silicon-I, Te-Au pair (Te_Si–Au_Si), charge 0, spin 1/2, about Cs symmetry, nucleus: Te with 3 Si at 2.56 to 2.57 Å and 1 Au at 2.75 Å, part of the defect, 2.75 Å from the atom with the most spin by HSE06 → net spin on the atom (in its Voronoi cell) 0.008 electrons, net s spin on the atom (in its PAW sphere) -0.001 electrons, net p spin on the atom (in its PAW sphere) -0.004 electrons, net d spin on the atom (in its PAW sphere) 0.004 electrons
adsorbed BH₂N(C(CH₃)(NCH(CH₃)₂))(CH(CH₃)₂) on cobalt (0001) by optB88-vdW//rev-vdW-DF2 (remark: the same calculation in rev-vdW-DF2 missed its lab check on binding energies; a lower, chelated state may have been missed) → harmonic free energy of adsorption at 10 Pa (400 °C) -0.08 eV
θ-Al2O3 (C2/m), Mg on Al's site next to interstitial H, charge 0, C1 symmetry, local vibrational mode: the highest of 2, mainly a stretch of O-H by RPBE at r²SCAN's lattice (remark: rough, as the stretch pulls hard on its neighbours) → harmonic wavenumber 3101 cm-1
C interface diffusion at the Rh(111) ∥ TaN(0001) CSL interface (WC-type TaN, N termination), matched at 16:13 surface cells, rotated by 13.9°, TaN strained by 1.5% and 1.5% by r²SCAN (remark: this method missed its lab check; an idealized interface) → migration barrier of the interstitial C (along [-101]) 1.24 eV, migration barrier of the interstitial C (along [1-21]) 1.24 eV
hydroxylated m-ZrO₂(1̄11) slab with 4.5 bridge-bonded OH per nm² of surface, Cl atom (bonded to B, and to Zr of the surface; one of 2 alike) of intact adsorbed BCl3, coverage 0.75 per nm² by r²SCAN ΔSCF on r²SCAN+rVV10 geometries (remark: its lab check passed, but had no case like this; a bond of the surface opens) → core-level Cl 2p3/2 binding energy (from the vacuum level of the adsorbate-free surface, calibrated to one measured line) 204.47 eV
TiSi (titanium monosilicide) (Pnma), vacancy-assisted Ni migration, on Si's site, paired with a vacancy of Si, axes b < c < a by r²SCAN (remark: not checked against measurements; an upper bound; activation energies built on it missed their lab check) → migration barrier (along [010]) 2.89 eV, upper bound on the migration barrier (in all three dimensions) 2.99 eV, top of the highest hop in which the guest moves (above the lowest guest-vacancy pair) 1.30 eV
the reaction Ta(CH3O)4(NH3)* → Ta(CH3OH)(CH3O)3(NH2)* on N-terminated ε-TaN(10-11) by harmonic transition-state theory on r²SCAN+rVV10//rev-vdW-DF2 (remark: the same calculation in rev-vdW-DF2 missed its lab check on barriers) → log10 of the forward rate constant in s⁻¹ (200 °C) 2.9, log10 of the forward rate constant in s⁻¹ (300 °C) 4.7, log10 of the forward rate constant in s⁻¹ (400 °C) 6.0, log10 of the backward rate constant in s⁻¹ (300 °C) 8.2
non-crystalline Ga₂O₃, O atom (of a hydroxyl; neighbours Ga at 1.85 Å (which has 4 O), Ga at 1.93 Å (5 O); H at 1.021 Å; 1.02 Å from the defect) at interstitial H (charge +1; as a hydroxyl; nearest metals Ga at 2.3 Å, Ga at 2.3 Å, Ga at 2.5 Å, Ga at 2.5 Å and Ga at 3.1 Å) by r²SCAN with a full core hole (remark: such values missed their lab check; a learned potential made the glass) → shift of the onset of the O K-edge absorption (relative to the same atom without the defect) 1.39 eV, shift of the centroid of the O K-edge absorption (relative to the same atom without the defect) 1.17 eV
bilayer of GaSe-type Ga2SSe (S-Ga-Ga-Se from the bottom) on ZrS2 in AbC BaaB stacking, sites lettered from the bottom, anions in capitals, strained to a common lattice by rev-vdW-DF2 (remark: not checked against measurements) → valence band maximum relative to the vacuum above -6.000 eV, conduction band minimum relative to the vacuum above -5.245 eV
amorphous In-Ga-Zn oxide (In:Ga:Zn = 3:2:1), O atom (bonded to 2 In and 1 Ga at 1.81 to 2.17 Å), defect-free, quenched sample 7 by HSE06 on r²SCAN geometries (remark: such values missed their lab check; a learned potential made the glass) → quadrupole coupling C_Q of ¹⁷O 5.87 MHz
vacancy-compensated Y-doped HfO₂ in the antipolar Pbca structure, 6.25% Y on cation sites, 1.56% V_O on O sites, clamped to the polar phase's (111) plane at +2% biaxial strain, in its own lowest orientation, one quasi-random Hf30Y2O63 cell by r²SCAN+rVV10 → volume per cation site 34.17 Å³, mean in-plane stress (positive if tensile) 7.5 GPa
an extra C atom in amorphous Ta4N, in one cell, at the most stable site, with nearby atoms Ta 2.14, Ta 2.16, Ta 2.21, Ta 2.24, Ta 2.27, Ta 2.30 Å away by r²SCAN (remark: a learned potential made the glass) → Bader charge of C -1.87 e, rough partial volume of C 4.1 Å³, largest displacement of a host atom (one of Ta) 0.71 Å
ordered Hf₀.₅Zr₀.₅O₂ (Pc), H-W pair (Hᵢ–W_Hf), polar orthorhombic phase, Hf and Zr in alternate (001) planes, charge +1, spin 1, about C1 symmetry, nucleus: O with 1 W at 2.07 Å, 2 Zr at 2.15 to 2.28 Å and 1 Hf at 2.23 Å, 2.07 Å from the atom with the most spin by DD-PBE0 on HSE06 geometries (remark: the sign means little, as η is near 1) → quadrupole coupling eQVzz/h of ¹⁷O 1.60 MHz
Ru(Me-amd)2(CO)2 adsorbed on Al-terminated RuAl(100) precovered with 22.3 Ru per nm², 1.61 nm² cell, Me-amd: N,N'-dimethylacetamidinate by optB88-vdW//rev-vdW-DF2 (remark: the same calculation in rev-vdW-DF2 missed its lab check on clean surfaces; an adsorbed state may be short-lived; the search may have missed a lower arrangement of the layer; it binds differently on the clean surface) → change in adsorption energy from the clean surface (positive if weaker) -4.11 eV
α-cristobalite SiO2(101) with 4.9 single silanols per nm², etch step (*O)SiF(CH3)2 + H2O(g) → *OH + SiF(CH3)2(OH)(g) (H2O breaking the last Si-O back bond), 1.63 nm² cell by r²SCAN+rVV10 (remark: not checked against measurements) → adsorption energy before reaction (negative if bound) -0.71 eV, reaction energy (from the separated reactants to the separated products) 0.43 eV, reaction energy (from the separated reactants to the adsorbed products, before desorption) -0.39 eV, desorption energy of the gaseous product 0.83 eV
amorphous HfO₂ on an amorphous InGa₃Zn₂O₈ substrate, O atom (bonded to 2 Ga at 1.81 to 1.89 Å and 1 Zn at 1.92 Å; 3.8 Å from the defect's centre; 5.7 Å into the amorphous InGa3Zn2O8 from the other interface) at an O vacancy with added 2 H (charge +2; 5.9 Å into the amorphous InGa3Zn2O8 from the interface) in a stack by HSE06 ΔSCF (remark: atoms' shifts narrowly missed their lab check; one small model of the interface; includes a wider rearrangement of the stack; atoms move off their sites; the passivant doesn't stay bonded at the defect) → core-level O 1s binding-energy shift (relative to the mean line inside the amorphous InGa3Zn2O8 without the defect) -0.49 eV